Simulation summary

When Nb2W2CN3 (#156) is calculated with DFT-r2SCAN, the energy of formation is -0.76 eV per atom.
We ran DFT-r2SCAN on Mn substituting for Fe in FePt5 (P-62m) (1 in 6) and found that its lattice constant a is 4.796 Å, its lattice constant c is 4.524 Å, its mean distance from the doped site to its 12 nearest neighbours is 2.781 Å and its change in volume per atom is 0.265 %.
We ran r2SCAN+D3(BJ)-ATM on a neutral As vacancy in Ga4NP2As (P3m1) (32-atom cell) and found that its density of states within about 0.4 eV of the Fermi level is 0.094 states/eV per atom.
We ran DFT-PBEsol on Ag_Sn in Cu3Au-type Ni3Sn (1 of 8 replaced) and found that its density of states within about 0.4 eV of the Fermi level is 1.079 states/eV per atom.
When V_Hg[0] in TiHg2Cd (#123) (32-atom supercell, elemental reference states) is calculated with PET-OMat-S (machine-learned potential), the defect formation energy is 0.92 eV.
When Cd_Al in RuCu3Al8 (#221) (1 of 32 replaced) is calculated with MACE-MPA-0 (machine-learned potential), the substitution energy is 0.97 eV.
When AgGa6 (#123) is calculated with DFT-HSE06, the density of states within about 0.4 eV of the Fermi level is 0.324 states/eV per atom.
We ran DFT-PBEsol on Si_Ti in TiCr2 (#227) (1 of 8 replaced) and found that its density of states within about 0.4 eV of the Fermi level is 0.686 states/eV per atom.